Q: What does r2SCAN+SOC give for ordered RbBr₀.₇₅I₀.₂₅ (Cmmm)?
A: The E_f is -2.01 eV/atom.